tetragonal ruthenium dioxide in P42/mnm, +1% biaxial strain in the (001) plane / GGA-PBEsol / resistivity times mean free path, ρλ (along c) 11.04 10⁻¹⁶ Ω m² / energy relative to the unstrained cell 2.722 meV/atom / mean in-plane stress, positive in tension 4.067 GPa
AgCuSn2 in P3m1 / GGA-PBEsol / resistivity times mean free path, ρλ (along c) 8.034 10⁻¹⁶ Ω m²
trigonal Au2CuIn in P3m1, on the lattice of Au2AgIn / GGA-PBEsol / resistivity times mean free path, ρλ (along c) 12.59 10⁻¹⁶ Ω m²
tetragonal CaRh2P2 in I4/mmm / r²SCAN / resistivity times mean free path, ρλ (along c) 13.27 10⁻¹⁶ Ω m²
trigonal NbRe2 in P-3m1 / LDA / resistivity times mean free path, ρλ (along c) 5.582 10⁻¹⁶ Ω m²
tetragonal HfRhCoAl in P4mm, on the lattice of TiRhCoAl / GGA-PBEsol / resistivity times mean free path, ρλ (along c) 16.24 10⁻¹⁶ Ω m²
hexagonal tantalum phosphide in P-6m2 / LDA / resistivity times mean free path, ρλ (along c) 36.87 10⁻¹⁶ Ω m²
NbGa3 in I4/mmm, +1.5% biaxial strain in the (001) plane / r²SCAN / resistivity times mean free path, ρλ (along c) 43.69 10⁻¹⁶ Ω m² / energy relative to the unstrained cell 7.232 meV/atom / mean in-plane stress, positive in tension 4.749 GPa